DFT results

CaHgFe4O8 [R3m] by DFT-PBE → net magnetic moment μ 0.57 μB per atom
LiMoP2O8 [P21/c], -4.5% uniaxial strain along [100] by DFT (LDA) → net magnetic moment μ 0.08 μB per atom
monoclinic Fe$_2$CoNi [P2/m], +2% [010] uniaxial strain by DFT-PBEsol → net magnetic moment μ 1.86 μB per atom
triclinic NaMnO$_2$ [P$\bar{1}$] by B3LYP → net magnetic moment μ 0.00 μB per atom
FeIr6Pd [P4/mmm] by DFT-PBE → net magnetic moment μ 0.31 μB per atom
trigonal TiSi$_2$C$_2$Sn [P3m1] by DFT-PBE → net magnetic moment μ 0.02 μB per atom
cubic Fe$_2$RuGa [Fm$\bar{3}$m] by AM05 → net magnetic moment μ 1.35 μB per atom
cubic Mn$_7$Zn$_6$Ge$_2$ [Fd$\bar{3}$m] by DFT-PBE → net magnetic moment μ 1.38 μB per atom